Calculations on the etch step *In + *OH + HF(g) + HF(g) → *In-F + HF(g) + H2O(g) (HF turning OH into H2O, with a second HF as the proton's relay) on hydroxylated bixbyite In2O3(111) (3.4 bridging OH nm⁻²) (supercell cross-section 1.78 nm²) with r2SCAN+rVV10 (remark: the saddle covers only a later part of the step; the saddle may be that of another motion) yield a In-F distance at the transition state (a bond that the reaction forms) of 2.21 Å, a F-H distance at the transition state (a bond that the reaction forms) of 1.07 Å, a O-H distance at the transition state (a bond that the reaction forms) of 0.97 Å, a F···H distance in the TS, shorter of the two bonds that break of 1.21 Å, a F-H bond length at the saddle point, longer of two broken bonds of 2.25 Å and an O···In distance in the TS, shorter of the two bonds that break of 2.30 Å.